Simulation summary

| compound | space group | case | functional | remark | result |
|---|---|---|---|---|---|
| Fe | Im-3m | Ta on Fe's site at the 1/2⟨111⟩ edge dislocation, Burgers vector 1/2⟨111⟩, line along ⟨112⟩, glide plane (110), one defect per 7.0 Å of line | r2SCAN on RPBE geometries | this method missed its lab check; relaxed with another moment than this method's; functionals differ widely in iron | segregation energy to the dislocation, sign chosen so that positive means attraction 0.42 eV |
| GaAs | F-43m | F_i at the As-terminated core of the Lomer dislocation, Burgers vector 1/2⟨110⟩, line along ⟨110⟩, glide plane (001), core structure: 5/7 ring, one defect per 16.0 Å of line | dielectric-dependent r2SCAN hybrid on r2SCAN geometries | the same calculation in r2SCAN missed its lab check in Si; includes the potential of a charged line, which depends on the cell; the crystal between the cell's cores is strongly sheared | E<sub>b</sub> to the dislocation (q = -1, E<sub>b</sub> > 0 attractive) 1.43 eV |
| Si | Fd-3m | interstitial Hf at the Frank partial of interstitial type, Burgers vector 1/3⟨111⟩, line along ⟨110⟩, fault plane (111), core structure: 5/7 ring, with every atom fourfold, one defect per 15.4 Å of line | HSE06 on r2SCAN geometries | the same calculation in r2SCAN missed its lab check | defect–dislocation interaction energy, attraction counted as positive, Fermi energy 0.19 eV above the valence band edge 1.60 eV; defect–dislocation interaction energy, attraction counted as positive, Fermi energy 0.8 eV above the valence band edge 2.08 eV |
| W | Im-3m | Bi substituting for W at a ⟨100⟩ edge dislocation, slip vector ⟨100⟩ on (011), line sense along ⟨011⟩, one defect per 8.9 Å of dislocation length | RPBE on PBEsol geometries | the same calculation in r2SCAN missed its lab check | segregation energy to the dislocation, sign chosen so that positive means attraction 3.20 eV |
| ZnO | P6<sub>3</sub>mc | zinc vacancy at the mixed (a+c) threading dislocation, 1/3⟨11-23⟩(1-100) slip system, dislocation line along [0001], lowest-energy core configuration found, 1 defect per 10.4 Å of dislocation length | r2SCAN meta-GGA | this method missed its lab check in Si; may not be converged with the cell's size | binding energy to the dislocation (positive = attractive) for a mid-gap Fermi level, charge state 0 at the core and -2 in the bulk 2.06 eV; E<sub>b</sub> to the dislocation (q = 0, E<sub>b</sub> > 0 attractive) 2.58 eV; E<sub>b</sub> to the dislocation (q = -1, E<sub>b</sub> > 0 attractive) 2.24 eV; E<sub>b</sub> to the dislocation (q = -2, E<sub>b</sub> > 0 attractive) 1.98 eV |
| InP | F-43m | C on P's site at the In core of the 30° Shockley partial, Burgers vector 1/6⟨112⟩, line along ⟨110⟩, glide plane (111), core structure: glide set, with its core atoms paired along the line, one defect per 16.7 Å of line | HSE06 on r2SCAN geometries | the same calculation in r2SCAN missed its lab check in Si; includes the potential of a charged line, which depends on the cell | defect–dislocation interaction energy, attraction counted as positive, Fermi energy 0.83 eV above the valence band edge 0.72 eV; defect–dislocation interaction energy, attraction counted as positive, Fermi energy 1.33 eV above the valence band edge 0.04 eV |
| AlAs | F-43m | Fe_Al substitutional defect at a 30° Shockley partial with As core, Burgers vector 1/6⟨112⟩, line along ⟨110⟩, glide plane (111), core structure: glide set, with its core atoms paired along the line, one defect per 16.1 Å of line | r2SCAN meta-GGA | this method missed its lab check in Si; includes the potential of a charged line, which depends on the cell | E<sub>b</sub> to the dislocation (q = -1, E<sub>b</sub> > 0 attractive) 0.64 eV |
| Ag | Fm-3m | Ar_Ag at the 1/2⟨110⟩ edge dislocation, 1/2⟨110⟩(111) slip system, dislocation line along ⟨112⟩, one defect every 9.9 Å along the dislocation | GGA-PBEsol | the same calculation in r2SCAN missed its lab check | segregation energy to the dislocation, sign chosen so that positive means attraction 0.50 eV |
| CdTe | F-43m | Sn_Cd substitutional defect at a 30° Shockley partial with Te core, b = (1/6)⟨112⟩, line along ⟨110⟩, gliding on (111), most stable core structure found, 18.5 Å of dislocation line per defect | r2SCAN meta-GGA | this method missed its lab check in Si; includes the potential of a charged line, which depends on the cell | defect–dislocation interaction energy, attraction counted as positive, Fermi energy 0.51 eV above the valence band edge 0.91 eV; defect–dislocation interaction energy, attraction counted as positive, Fermi energy 1.12 eV above the valence band edge 0.45 eV |
| GaN | P6<sub>3</sub>mc | Na interstitial at a threading edge dislocation, Burgers vector 1/3⟨11-20⟩, line along [0001], glide plane (1-100), core structure: 8 ring, one defect per 10.4 Å of line | r2SCAN meta-GGA | this method missed its lab check in Si; the clean core has a lower form, which was corrected for; the core shifts or is rebuilt, so it depends on the defects' spacing | defect–dislocation interaction energy, attraction counted as positive, Fermi energy 0.5 eV above the valence band edge 3.81 eV; defect–dislocation interaction energy, attraction counted as positive, Fermi energy 2.03 eV above the valence band edge 4.68 eV |
| C | Fd-3m | interstitial B at the 90° Shockley partial, Burgers vector 1/6⟨112⟩, line along ⟨110⟩, glide plane (111), core structure: glide set, with the double-period reconstruction, one defect per 10.1 Å of line | HSE06 on r2SCAN geometries | the same calculation in r2SCAN missed its lab check in Si | binding energy to the dislocation (positive = attractive) for a mid-gap Fermi level, charge state 0 at the core and -1 in the bulk 7.16 eV; E<sub>b</sub> to the dislocation (q = +1, E<sub>b</sub> > 0 attractive) 7.25 eV; E<sub>b</sub> to the dislocation (q = 0, E<sub>b</sub> > 0 attractive) 7.30 eV |
| GaSb | F-43m | Si on Ga's site at the Ga core of the 90° Shockley partial, Burgers vector 1/6⟨112⟩, line along ⟨110⟩, glide plane (111), core structure: glide set, with the double-period reconstruction, one defect per 17.3 Å of line | r2SCAN meta-GGA | this method missed its lab check in Si; includes the potential of a charged line, which depends on the cell | E<sub>b</sub> to the dislocation (q = +1, E<sub>b</sub> > 0 attractive) 0.55 eV |
| SiC | F-43m | interstitial Si at the Si core of the 90° Shockley partial, Burgers vector 1/6⟨112⟩, line along ⟨110⟩, glide plane (111), core structure: glide set, with the double-period reconstruction, one defect per 12.3 Å of line | r2SCAN meta-GGA | this method missed its lab check in Si; the core shifts or is rebuilt, so it depends on the defects' spacing; an electronic state is unsure | binding energy to the dislocation (positive = attractive) for a mid-gap Fermi level, charge state +2 at the core and +3 in the bulk 3.39 eV; E<sub>b</sub> to the dislocation (q = +2, E<sub>b</sub> > 0 attractive) 3.81 eV; E<sub>b</sub> to the dislocation (q = +1, E<sub>b</sub> > 0 attractive) 4.00 eV; E<sub>b</sub> to the dislocation (q = 0, E<sub>b</sub> > 0 attractive) 4.18 eV |
| Ge | Fd-3m | Fe_Ge at the 30° Shockley partial, Burgers vector 1/6⟨112⟩, line along ⟨110⟩, glide plane (111), core structure: glide set, with its core atoms paired along the line, one defect per 16.1 Å of line | HSE06 on r2SCAN geometries | the same calculation in r2SCAN missed its lab check in Si; an electronic state is unsure | E<sub>b</sub> to the dislocation (q = -1, E<sub>b</sub> > 0 attractive) 0.76 eV |
| ZnSe | F-43m | In_Zn substitutional defect at a 30° Shockley partial with Zn core, Burgers vector 1/6⟨112⟩, line along ⟨110⟩, glide plane (111), core structure: glide set, unreconstructed, one defect per 16.0 Å of line | r2SCAN meta-GGA | this method missed its lab check in Si; includes the potential of a charged line, which depends on the cell | defect–dislocation interaction energy, attraction counted as positive, Fermi energy 0.57 eV above the valence band edge -0.26 eV; defect–dislocation interaction energy, attraction counted as positive, Fermi energy 1.56 eV above the valence band edge 1.26 eV |
| AlN | P63mc | Ca on Al's site at the threading mixed (a+c) dislocation, Burgers vector 1/3⟨11-23⟩, line along [0001], glide plane (1-100), lowest core structure found, one defect per 10.0 Å of line | dielectric-dependent r2SCAN hybrid on r2SCAN geometries | the same calculation in r2SCAN missed its lab check in Si; may not be converged with the cell's size | E<sub>b</sub> to the dislocation (q = -1, E<sub>b</sub> > 0 attractive) 3.11 eV |